Computed values

compound & system & functional & remark & result \\
\hline
amorphous InGaZnO4 of low density (5.24 g/cm³) & O atom (bonded to 3 In and 1 Zn; 3.32 Å from the defect) at an O vacancy holding one H (charge +1; as H on metal; the missing O was bonded to 1 In, 1 Ga and 1 Zn; nearest metals Ga at 1.6 Å, Zn at 2.1 Å, In at 2.5 Å, Zn at 3.0 Å and In at 3.6 Å) & HSE06 on r2SCAN geometries & such values missed their lab check; a learned potential made the glass & quadrupole coupling C_Q of ¹⁷O 3.66 MHz \\
a-SiO2 with an OH site density of 4.1 sites/nm² & reaction O-H* + InMe3 → O-InMe2* + CH4 (InMe3 = trimethylindium) at a full inhibitor layer of (dimethylamino)trimethylsilane (bound by SiMe3(NMe2) + H* → SiC3H9* + C2H7N; 2.8 per nm²), less one molecule per cell,, surface cell area 1.45 nm² & ωB97M-V//r2SCAN+rVV10 & not checked against measurements; one patch of a glass that a learned potential made; the slab has a lower form & transition-state energy (relative to the separated reactants) 0.07 eV; activation barrier (from the adsorbed state) 0.81 eV; shift of the transition-state energy by the inhibitor (inhibited less uninhibited surface, each at its best site) 0.48 eV; reaction energy (from the separated reactants to the adsorbed products) -1.76 eV; reaction energy (from the separated reactants to the separated products) -1.55 eV \\